{"formula": "PtZrSb", "sg": "F-43m", "xc": "GGA-PBE", "ΔHf [eV/atom]": -0.74}
{"formula": "Ta2EuRbO7", "sg": "P4/mmm", "xc": "r²SCAN", "ΔHf [eV/atom]": -3.02}
{"formula": "sodium carbide", "sg": "I4_1/amd", "xc": "r²SCAN", "ΔHf [eV/atom]": 0.26, "lab value": "Na2C2 (I41/acd): formation enthalpy = 4.1 kcal/mol"}
{"formula": "AgVO3", "sg": "C2/c", "xc": "r²SCAN", "ΔHf [eV/atom]": -1.79}
{"formula": "W2KN3", "sg": "R3m", "xc": "r²SCAN", "ΔHf [eV/atom]": -0.54}
{"formula": "NiMn2F6", "sg": "R3", "xc": "r²SCAN+U", "ΔHf [eV/atom]": -2.66}
{"formula": "SrCa2Br6", "sg": "R-3", "xc": "r²SCAN+rVV10", "ΔHf [eV/atom]": -2.32}
{"formula": "V2Tl3Br9", "sg": "P6_3/mmc", "xc": "r²SCAN+U+rVV10", "ΔHf [eV/atom]": -1.02}
{"formula": "ZrTc2Te", "sg": "Fm-3m", "xc": "r²SCAN+rVV10", "ΔHf [eV/atom]": -0.23}
{"formula": "CoHf4P", "sg": "I422", "xc": "r²SCAN", "ΔHf [eV/atom]": -0.65}
{"formula": "manganous bicarbonate", "sg": "P2_1/c", "xc": "r²SCAN+U+rVV10", "ΔHf [eV/atom]": -1.51}
{"formula": "cyclooctasulfur monoxide", "sg": "Cm", "xc": "r²SCAN+D4", "ΔHf [eV/atom]": -0.10}
{"formula": "K2CoPdF6", "sg": "P4/mbm", "xc": "r²SCAN+U", "ΔHf [eV/atom]": -2.41}
{"formula": "LaAc2O4Br", "sg": "P4/mmm", "xc": "r²SCAN+rVV10", "ΔHf [eV/atom]": -3.51}
{"formula": "AlLi5S4", "sg": "Pmmn", "xc": "r²SCAN", "ΔHf [eV/atom]": -1.50}
{"formula": "TlLiO2", "sg": "I-42d", "xc": "r²SCAN", "ΔHf [eV/atom]": -1.24}
{"formula": "EuCa4O5", "sg": "I4/mmm", "xc": "r²SCAN", "ΔHf [eV/atom]": -3.15}
{"formula": "CoBaIO6", "sg": "P-31c", "xc": "r²SCAN+U", "ΔHf [eV/atom]": -1.43}
{"formula": "ThFeBr6", "sg": "P-1", "xc": "r²SCAN+U", "ΔHf [eV/atom]": -1.49}
{"formula": "PdRb2I2Br4", "sg": "I4/mmm", "xc": "HSEsol", "ΔHf [eV/atom]": -1.01}
{"formula": "InCuRb2Cl6", "sg": "Cmc2_1", "case": "spin-restricted", "xc": "r²SCAN+rVV10", "ΔHf [eV/atom]": -1.66}
{"formula": "Ga2Co3Fe3", "sg": "Im-3m", "xc": "GGA-PBE", "ΔHf [eV/atom]": -0.09}
{"formula": "CsAsO3", "sg": "C222_1", "xc": "r²SCAN", "ΔHf [eV/atom]": -1.66}
{"formula": "LiYSiO4", "sg": "I-4", "xc": "HSE", "ΔHf [eV/atom]": -3.04}
{"formula": "SnSrCs2I6", "sg": "P4/mmm", "xc": "r²SCAN+rVV10", "ΔHf [eV/atom]": -1.43}
{"formula": "K3TiAs2", "sg": "Ibam", "xc": "r²SCAN", "ΔHf [eV/atom]": -0.72}
{"formula": "hafnium(IV) nitride", "sg": "P6_3/m", "xc": "GGA-PBE", "ΔHf [eV/atom]": -1.47}
{"formula": "NiFeO2", "sg": "C2/m", "xc": "r²SCAN+U+rVV10", "ΔHf [eV/atom]": -1.33}
{"formula": "LiPbLuO4", "sg": "Imma", "xc": "r²SCAN", "ΔHf [eV/atom]": -2.18}
{"formula": "Pt3Sb2", "sg": "Ibam", "xc": "r²SCAN+D4", "ΔHf [eV/atom]": -0.39}
{"formula": "nitrogen tetroxide", "sg": "P-1", "xc": "r²SCAN+rVV10", "ΔHf [eV/atom]": -0.22}
{"formula": "EuNi4Cu", "sg": "P63/mmc", "xc": "r²SCAN", "ΔHf [eV/atom]": -0.12}